Computed values

Compound; Symmetry; Method; Result
Ti2MnGe; F-43m; r²SCAN; "max. atomic moment 2.76 Bohr magnetons; μ_0M_s 0.19 T; magnitude of the spin polarisation of the Fermi-level density of states 87 %"
Nb16CrAl7C8; P-6m2; GGA-PBEsol; "max. atomic moment 2.83 Bohr magnetons; μ_0M_s 0.07 T; magnitude of the spin polarisation of the Fermi-level density of states 5 %; E(lowest non-FM order) − E(FM) 9 meV per magnetic atom"